Simulation summary

OH-terminated amorphous SiO₂ (4.1 OH nm⁻²), tetrakis(dimethylamido)titanium adsorbed on a full inhibitor layer of bis(dimethylamino)dimethylsilane (bound by SiMe2(NMe2)2 + H* → SiC4H12N* + C2H7N; 2.1 per nm²), less one molecule per cell,, slab cell with a surface area of 1.45 nm²; transition-state theory on HSE06-D3(BJ)//r2SCAN+rVV10 (remark: not checked against measurements; one patch of a glass that a learned potential made; the reference layer relaxed to a lower form; the slab has a lower form; with estimated vibrations); Arrhenius activation energy of molecular desorption (250 °C): 0.70 eV; log10 of the rate constant of molecular desorption in s⁻¹ (150 °C): 10.5; log10 of the rate constant of molecular desorption in s⁻¹ (250 °C): 12.1